Calculations on cobalt substituting for aluminum in AlAs (charge -1, 3 unpaired electrons, no free-carrier scattering, 1e20 defects/cm³) with r²SCAN + T-matrix and Boltzmann transport (remark: this method missed its lab check on dopants that give free carriers; the defect's scattering is probably a little low; leaves out scattering by the defect's spin or reorientation) yield a phonon thermal conductivity at room temperature with mean free paths limited to 20 nm by boundary scattering of 8.25 W/m·K, a phonon thermal conductivity at room temperature with mean free paths limited to 100 nm by boundary scattering of 20.2 W/m·K and a phonon thermal conductivity at room temperature with mean free paths limited to 1000 nm by boundary scattering of 41.6 W/m·K.
Calculations on BMe3 adsorbed on bare Ru(0001) (coverage 0.99 per nm², intact) with vdW-DF2 (remark: the same calculation in r2SCAN+rVV10 missed its lab check) yield an adsorption energy (negative if bound) of -0.35 eV.
Calculations on a defect pair of fluorine substituting for oxygen and fluorine substituting for oxygen in alpha-quartz SiO₂ (charge -1, spin 1/2, about C1 symmetry) with r²SCAN on HSE06 geometries (remark: this charge is never the stable one) yield a spin population summed over all F atoms of 0.03 electrons, a spin population summed over all O atoms of 0.28 electrons and a spin population summed over all Si atoms of 0.69 electrons.
Calculations on SiH3(NMe2) adsorbed on chlorinated rutile TiO2(110), with 2.6 terminal Cl and 2.6 bridging Cl per nm² (coverage 0.87 per nm², intact) with r²SCAN+rVV10 (remark: at best metastable, as a reacted form is lower in r2SCAN+rVV10) yield an energy cost of deforming the surface to its adsorbed geometry of 0.09 eV, an adsorbate deformation energy of 0.06 eV, a ΔE_int of the deformed adsorbate and slab of -1.10 eV and an adsorption energy contribution from nonlocal vdW correlation of -0.38 eV.
Calculations on a Ga atom (with a share of the trapped electrons; neighbours O at 1.86, 1.86 and 1.93 Å; nearest metal In at 2.65 Å; 1.8 Å from the defect) at an O vacancy (charge 0; the missing O was bonded to 2 In and 1 Ga; nearest metals Ga at 1.8 Å, In at 1.8 Å, In at 2.7 Å, Ga at 2.9 Å and Zn at 3.3 Å) in low-density a-InGaZnO₄ model with ρ = 5.53 g·cm⁻³ with LAK on r²SCAN geometries (remark: such values missed their lab check; a learned potential made the glass) yield a ⁷¹Ga quadrupolar coupling constant C_Q of 12.4 MHz and an electric field gradient asymmetry parameter of 0.65.
Calculations on the etch step H2O2(g) → H2O (near the surface, with no covalent bond to it) + O (on its neighbour Si and a further Si), with the surface's Si-Si parted (the first reaction of H2O2 near the Ge-Si back bond of (*Si)2(*SiH)GeH; Ge in place of the reacting Si atom) on Si(100)-(2×1), with one H on each dimer atom (1.18 nm² cell) with r²SCAN+rVV10 yield an O-O distance at the transition state, a bond that the reaction breaks of 1.75 Å and a lower bound for the TS imaginary mode (magnitude) of 380 cm⁻¹.
Calculations on a Si atom (bonded to 4 O at 1.56 to 1.68 Å; 4.7 Å into the amorphous Al2SiO5 from the interface at the Ga face (0001) of GaN) in a stack of Al2SiO5 on GaN(0001) with PBEsol ΔSCF on HSE06 geometries (remark: atoms' shifts narrowly missed their lab check; one small model of the interface; the frozen core made Si's shifts 12% too large in test molecules) yield a core-level shift (CLS) of Si 2p from its mean binding energy at interior sites of the amorphous Al₂SiO₅ of -0.41 eV, an initial-state (IS) term of the Si 2p core-level shift (CLS) with the mean line inside the amorphous Al₂SiO₅ taken as zero of -0.40 eV and a screening contribution to the Si 2p binding energy shift relative to the average in the amorphous Al₂SiO₅ interior of -0.01 eV.
With r²SCAN-D4//ωB97X-D3(BJ), we obtain for gaseous TiCl2I⁻ (triplet, anion of: dichloroiodotitanium) (remark: the singlet is spin-contaminated, so the true gap is probably about twice this) a singlet–triplet splitting ΔEST (singlet minus triplet, no ZPE) of 0.28 eV.